Calculated properties

ordered In$_{0.4}$Al$_{0.6}$As$_{0.8}$Sb$_{0.2}$ (I-4m2, No. 119) | r²SCAN | lattice constant a 4.200 Å | c-axis lattice parameter 29.78 Å
Mg$_3$SSe$_2$ (100) surface (Immm, No. 71), 7.6 Å thin film | HSEsol | calculated E$_{gap}$ 2.36 eV
AlAs$_2$Ga$_3$In$_2$P$_4$ (C2, No. 5) | optB88-vdW (remark: doubtful: it includes the strain energy of another functional's geometry) | formation enthalpy -0.36 eV/atom
Au5Cu (P4/mmm), (110) surface, 4.0 Å film | r²SCAN | specific surface energy 1.18 J m⁻²
ordered In$_{0.875}$Ga$_{0.125}$Te (C2, No. 5), neutral Ga self-interstitial, vs. pure elements, 32 atoms/cell | MACE-MPA-0 (machine-learned potential) | defect formation energy 0.48 eV
ordered Rb$_{0.5}$K$_{0.5}$SbS$_2$ (100) surface (C2, No. 5), 19.0 Å thin film | HSE06 | specific surface energy 0.22 J m⁻²
BaGa$_2$Pt$_2$, (100) surface slab, thickness ~9 Å, Sn replacing the outermost Ga atoms | PBEsol | DOS within ~0.2 eV of E$_F$ 0.589 states/eV per atom
GeTiV (001) surface (I4/mmm, No. 139), 20.8 Å thin film | HSE06 | DOS within ~0.2 eV of E$_F$ 0.388 states/eV per atom